Computed values

Crystal; Symmetry; Theory; Shear modulus (Hill average) [GPa]; Young's modulus (Hill average) [GPa]; Poisson's ratio (Hill average); Longitudinal speed of sound in a polycrystal [km/s]; Transverse speed of sound in a polycrystal [km/s]; Elastic Debye temperature [K]
monoclinic Sc4In3YN8; Pm, #6; MACE-MPA-0 (machine-learned potential); 106.6; 265.0; 0.243; 7.222; 4.210; 598.9